Task: estimate the r2SCAN+rVV10 result for the reaction PH3(g) → PH2* + H* (dissociative adsorption; PH2 goes to the Ga atom and H to the P atom) at two bonded surface atoms (bare Ga and bare P) on clean (110) surface of GaP (1.25 nm² cell).
Answer: TS bond length of the new P-Ga bond 2.37 Å, TS bond length of the new H-P bond 1.69 Å, TS bond length of the scissile P-H bond 1.77 Å and lower limit for the imaginary reaction-coordinate frequency of the activated complex 942 cm⁻¹